[r²SCAN] trigonal AlGeP (P3m1): atomic volume = 21 Å³/atom
[r²SCAN] cubic Y3Al (Pm-3m), (100) facet: r²SCAN adsorption energy E_ads of molecularly adsorbed NH3 = -0.93 eV
[PBE0] monoclinic zirconium(IV) oxide (P21/c): heat of formation = -3.6 eV per atom [measured: formation enthalpy = -263.1 kcal/mol (monoclinic, 298 K)]
[r²SCAN] Ca5Au3 (I4/mcm): density ρ = 5.92 g/cm3, energy above the convex hull of competing phases = -1 meV per atom, crystal binding energy relative to isolated atoms = 3.30 eV per atom, total density of states (TDOS) at EF = 0.56 per eV per atom
[HSE] orthorhombic BaZn2(BO3)2 (P212121): computed direct gap Eg^dir = 5.23 eV, computed Eg^SOC = 5.13 eV, density ρ = 4.53 g/cm3, energy above the convex hull of competing phases = 4 meV per atom
[HSE] aragonite calcium carbonate: HSE06 Fermi surface complexity factor for electrons = 1, me* (HSE06, lightest direction) = 0.95 m_0, effective mass m* of electrons along the axis of largest mass from the HSE06 hybrid functional = 1.12 m_0, smallest HSE06 direct gap between the first and second conduction bands near the band edge = 0.65 eV, assured electron Fermi-surface complexity factor Nv*K* at the HSE06 level = 1, assured electron density-of-states effective mass (HSE06) = 0.99 m_0
[r²SCAN] Mg6Se5S (C2/m): static permittivity εs in the screened Coulomb potential of a point charge = 17.1
[r²SCAN] layered perovskite SRO214 (I4/mmm), (100) facet: work function φ = 3.1 eV
[r²SCAN] rhombohedral YBiO3 (R3c), (10-10) facet: γ_surf = 0.9 J/m^2
[r²SCAN] orthorhombic NbPdSi (Pnma): computed VBM–CBM gap = 0.0 eV
[r²SCAN] Ti3Ta2C4 (C2/m), (101) surface: γ_surf = 2.3 J/m^2
[r²SCAN] NaBa4B3N6 (Im-3m), neutral N vacancy: change in total cell magnetization due to one vacancy = 1 μ_B
[r²SCAN+rVV10] tetragonal ordered Mg0.5Zn0.5O (I-42d): modulus of elasticity in shear = 44 GPa, Young's modulus of elasticity = 120 GPa
[r²SCAN] orthorhombic Fe4Ag (Fmmm): incompressibility = 150 GPa
[r²SCAN] Mg15ZnB144N16 (R3m): density ρ = 2.65 g/cm3, energy above the convex hull of competing phases = 0 meV per atom, crystal binding energy relative to isolated atoms = 6.08 eV per atom
[r²SCAN+rVV10] tetragonal Li2NiOF2 (P4/nmm): heat of formation = -2.5 eV per atom
[r²SCAN] Sc2GeTe4 (R-3m): computed VBM–CBM gap = 1.0 eV
[r²SCAN] trigonal Ca24Ru5ReO36 (P-3): incompressibility = 119 GPa
[r²SCAN] orthorhombic RbPdCd3 (Imma), (100) facet (remark: perhaps lowered by a distortion): γ_surf = 0.5 J/m^2
[r²SCAN+rVV10] tetragonal LaPdIn5 (P4/mmm): heat of formation = -0.6 eV per atom
[r²SCAN+rVV10] monoclinic Sc6Bi5Te (C2/m): heat of formation = -0.9 eV per atom
[r²SCAN] orthorhombic Dy2FeN3 (Immm), Ag_i (remark: 4f moments left out): lattice volume expansion due to a single silver interstitial = 20.7 Å^3, Ag-induced change in net cell magnetic moment (one atom added) = 0.00 μ_B
[r²SCAN] monoclinic Ba6La2Al4O15 (Cc): heat of formation = -3.3 eV per atom
[r²SCAN] CuGa5O8 (F-43m), (100) surface: γ_surf = 0.8 J/m^2